Simulation summary

LDA gives a (11-20)-oriented surface of ordered In0.8Al0.2P (space group R3m) (slab thickness = 4.1 Å) (remark: doubtful: it includes the strain energy of another functional's geometry) a γ_surf of 0.68 J/m2. PBE gives the (100) surface of CdHgS2 (space group Pmn21) (8.5 Å film) a γ_surf of 0.21 J/m2. PBEsol gives Cu substituting for Zn in Mg2ZnO3 (space group P-3m1) (1 in 4) a computed widest band gap in the vicinity of the Fermi level of 1.878 eV and a computed highest occupied to lowest unoccupied eigenvalue gap of 0.000 eV. SCAN predicts that a neutral vacancy on the N sublattice (V_{N}) in HfTiCN (space group P4/mmm) (32-atom supercell) has a density of states within about 0.4 eV of the Fermi energy of 0.254 states/eV per atom. PBEsol predicts that Hf incorporated on the Nb sublattice (Hf_{Nb}) in NbMoB4 (niobium molybdenum boride) (space group P6/mmm) (1 out of 4) has an a-axis lattice constant of 3.082 Å, a c lattice constant of 6.507 Å, an average distance from the impurity site to the 12 nearest atoms of 2.429 Å and a change in average atomic volume of 0.917 %. PBEsol gives ZrHfCN (space group R3m) an enthalpy of formation of -1.52 eV/atom. r2SCAN predicts that Ti2HfCN2 (space group P-3m1) has an enthalpy of formation of -1.71 eV/atom. PBEsol predicts that PbFe2SnO6 (space group R3) has a largest on-site spin moment of 3.677 μ_B. PBE predicts that a (11-20)-oriented surface of NiMnSeTe (space group P3m1) (slab thickness = 7.8 Å) (remark: doubtful) has an electron work function of 4.79 eV. LDA gives a neutral Ga vacancy (next to 2 As and 2 P) in Ga3Al2P4As (space group Imm2) (30-atom cell, from the pure elements) (remark: doubtful: it includes the strain energy of another functional's geometry) a defect formation energy of 4.25 eV. r²SCAN+rVV10 gives a (001)-oriented surface of W2Ag intermetallic (space group Fmmm) (slab thickness = 20.8 Å) a density of states within about 0.2 eV of the Fermi energy of 0.702 states/eV per atom. r2SCAN gives SnCsICl2 (space group P4/mmm) a calculated density of 3.800 g/cm³, a mean nearest-neighbour (NN) spacing of 3.098 Å, an a-axis lattice constant of 5.597 Å, a c lattice constant of 6.269 Å, an I–neighbour distance averaged over the 2 closest atoms of 3.134 Å and a Cl–neighbour distance averaged over the 2 closest atoms of 2.799 Å.